We ran HSE06 on B27 titanium monosilicide and found that its density of states within about 0.2 eV of the Fermi level is 0.195 states/eV per atom.
When Ru substituting for Al in Al (I4/mmm) (6.25% Ru) is calculated with WC+SOC, the density of states within about 0.4 eV of the Fermi level is 0.440 states/eV per atom.
When Ru5Pt4 (No. 139) is calculated with r2SCAN, the lattice constant a is 8.178 Å and the lattice constant c is 3.839 Å.
When a neutral Cu antisite on the Al site (site 4 of 4) in CuAl7 (No. 123) (calculated in a cell of 32 atoms) is calculated with PBEsol, the density of states within about 0.4 eV of the Fermi level is 0.366 states/eV per atom.
We ran rev-vdW-DF2 on the (001) surface of Li2O (P42/mnm) (18.4 Å film) (remark: doubtful: it includes the strain energy of another functional's geometry) and found that its surface energy is 1.28 J/m².
We ran PBEsol on beta-cristobalite silica (No. 122) (remark: doubtful) and found that its lattice constant a is 4.967 Å. As measured, it has a = 5.07, c = 7.17 Å (β-cristobalite).
We ran PBEsol on Na5H4F (No. 12) and found that its formation energy is -0.71 eV per atom.
We ran r2SCAN on La3BiO3 (No. 12) and found that its formation energy is -3.09 eV per atom.